DFT results

Compound & System & Method & Remark & ν̃_harm [cm-1] & Harmonic wavenumber ν̃ of the deuterated analogue (D instead of H) [cm-1] \\
\hline
amorphous SiO2 with 4.1 OH per nm² & band of the symmetric Si-Cl stretch of Cl bonded to Si (the higher in wavenumber of 2 such; one mode per cell) at the reacting site after the step O-H* + Si2Cl6 → O-Si(SiCl3)Cl2* + HCl (SiCl3 = trichlorosilyl), 1.5 nm² cell & r²SCAN+rVV10 & such values missed their lab check in r2SCAN+rVV10; one small patch, and a learned potential made the glass; the product may have lower forms; less sure, as it couples to atoms that were held & 478 & 477 \\